Computed values

According to DFT-HSE06, the (110) face of PdMn₂Hf₃ (space group P4/mmm, #123) (9.0 Å film) has a net moment of 0.94 μB/atom.

According to BLYP, Pd₂Co (space group Immm, #71) has a net moment of 0.86 μB/atom.

According to DFT-r2SCAN, In₅Al₃Pd₂Ce (space group Cm, #8) has a net moment of 0.10 μB/atom.

According to optPBE-vdW, Ga₃AlFe₆Re₆ (space group Fmm2, #42) has a net moment of 0.77 μB/atom.

At the HISS level, MnPdLaGe₂ (space group I4̄m2, #119) shows a net moment of 0.87 μB/atom.

At the DFT-HSE06 level, the (112̄0) face of CuCo (space group R3̄m, #166) (3.7 Å film) shows a net moment of 1.01 μB/atom.

At the r2SCAN+rVV10 level, Co (space group R-3m) shows a net moment of 1.83 μB/atom. In the lab, Co (P63/mmc) shows a saturation moment per atom of 1.7 μB (0 K).

At the DFT-HSE06 level, the (112̄0) face of Mn₃N (space group P6̄m2, #187) (6.4 Å film) (remark: doubtful: the result may owe much to the strain of another method's geometry) shows a net moment of 2.82 μB/atom.

At the optB88-vdW level, NiRh₄ (space group C2/m, #12) shows a net moment of 0.09 μB/atom.

According to DFT-r2SCAN, the (110) surface of HfRhCoGa (space group F-43m) (6.5 Å film) has a net moment of 0.26 μB/atom.

At the DFT-HSE06 level, a (100) film of Cu₅NiPt₄ (about 13 Å thick (on the ordered crystal's own axes), with Co for the outermost Cu) shows a net moment of 0.45 μB/atom.

According to DFT (LDA), AlMnWMo (space group F4̄3m, #216) has a net moment of 0.00 μB/atom.

According to rMGGAC, Ir₃Cr (space group Pm3̄m, #221) has a net moment of 0.37 μB/atom.

At the HSEsol level, the (110) face of InNiCoHf (space group F4̄3m, #216) (8.7 Å film) shows a net moment of 0.30 μB/atom.

According to DFT-PBEsol, the (101) surface of Ti5Co3Al2 (space group P4/mmm) (11.3 Å film) (remark: doubtful: two programs disagree under PBEsol) has a net moment of 0.12 μB/atom.

At the N12 level, a sheet of Pd₂CrO₆ (space group C2/m, #12) (3 layers) shows a net moment of 0.22 μB/atom.

At the optB88-vdW level, NbHf₂TiO₈ (space group Cmmm, #65) shows a net moment of 0.07 μB/atom.

At the DFT-HSE06 level, PdCoCaGe₂ (space group I4̄m2, #119) shows a net moment of 0.32 μB/atom.

At the DFT-r2SCAN level, the (110) face of GaNiFeMn (space group F4̄3m, #216) (8.0 Å film) shows a net moment of 1.45 μB/atom.

At the DFT-HSE06 level, the (110) face of OsLaRa₂O₆ (space group Fm3̄m, #225) (12.2 Å film) (remark: not the ground state) shows a net moment of 0.30 μB/atom.

According to PBEsol+U, uranium oxyselenide (space group P4/nmm, #129) has a net moment of 0.67 μB/atom.

According to SCAN+rVV10, Au₃Pt₂Fe (space group Cm, #8) has a net moment of 0.62 μB/atom.

At the DFT (LDA) level, a sheet of MnRhSe₄ (space group P2/m, #10) (1 layer) shows a net moment of 0.49 μB/atom.

At the DFT-HSE06 level, the (101̄0) face of Co₃FeY₂ (space group P6₃/mmc, #194) (13.2 Å film) (remark: doubtful: the cells may be in different spin or electronic states, so their differences needn't come from the stated change) shows a net moment of 1.03 μB/atom.

At the DFT-HSE06 level, VNbO₄ (space group Cmcm, #63) shows a net moment of 0.33 μB/atom.

According to DFT-r2SCAN, the (101) face of Ga₃Ni₂Mn (space group P4/mmm, #123) (10.5 Å film) has a net moment of 0.56 μB/atom.

At the DFT-r2SCAN level, a (110) film of Co₅Ir₄ (about 11 Å thick ({100} on the underlying cubic axes), with Ni for the outermost Co) shows a net moment of 0.83 μB/atom.

At the DFT-PBEsol level, Y5Ru2O12 (space group C2/m) shows a net moment of 0.26 μB/atom.

At the MS0 level, the (0001) face of plutonium trichloride (space group P6₃/m, #176) (8.3 Å film) shows a net moment of 1.25 μB/atom.

According to PBEsol+D3(BJ), the (100) face of NpAsS (space group P4/nmm, #129) (7.6 Å film) has a net moment of 1.26 μB/atom.

At the DFT-HSE06 level, a (010) film of MgNi5 (about 11 Å thick, with Au for the outermost Ni) shows a net moment of 0.33 μB/atom.

According to DFT-r2SCAN, the (101) surface of Fe2PtPdNi2 (space group P4/mmm) (5.1 Å film) has a net moment of 1.47 μB/atom.